{"formula": "Lu2ZrO5", "sg": "Cmcm", "case": "electrons", "xc": "r2SCAN + SOC", "absolute Seebeck coefficient S(T = 300 K) at doping level N = 1e+18 cm⁻³ [μV K⁻¹]": -404, "absolute Seebeck coefficient S(T = 300 K) at doping level N = 1e+19 cm⁻³ [μV K⁻¹]": -213, "absolute Seebeck coefficient S(T = 300 K) at doping level N = 1e+20 cm⁻³ [μV K⁻¹]": -70, "absolute Seebeck coefficient S(T = 300 K) at doping level N = 1e+21 cm⁻³ [μV K⁻¹]": -41}
{"formula": "CuAl₂CrTi₂S₈", "sg": "Cm", "case": "300 K", "xc": "r2SCAN", "size of cubic forces relative to harmonic forces in per cent for classical thermal motion": 18, "Γ_4ph as a percentage of Γ_total for heat-carrying phonons": 5, "percentage of lattice thermal conductivity from wave-like tunnelling": 2}
{"formula": "LaTa₃O₉", "sg": "Pnma", "xc": "r2SCAN", "average on-site force constant of La [N/m]": 176, "average on-site force constant of Ta [N/m]": 481, "average on-site force constant of O [N/m]": 231}
{"formula": "RbCuPdSe5", "sg": "P21/m", "case": "holes", "xc": "r2SCAN + SOC", "remark": "The undoped crystal's own electrons and holes change the coefficient by 10 μV/K or more up to 10¹⁸ per cm³ at 900 K, and the second set's often at heavier doping and lower temperature too. Those values hang on the gap, and on giving electrons and holes the same relaxation time. r2SCAN usually makes a gap too narrow. HSE06 gives these bands a gap of 1.75 eV", "absolute Seebeck coefficient S(T = 600 K) at doping level N = 1e+18 cm⁻³ [μV K⁻¹]": 719, "absolute Seebeck coefficient S(T = 600 K) at doping level N = 1e+19 cm⁻³ [μV K⁻¹]": 521, "absolute Seebeck coefficient S(T = 600 K) at doping level N = 1e+20 cm⁻³ [μV K⁻¹]": 324, "absolute Seebeck coefficient S(T = 600 K) at doping level N = 1e+21 cm⁻³ [μV K⁻¹]": 138}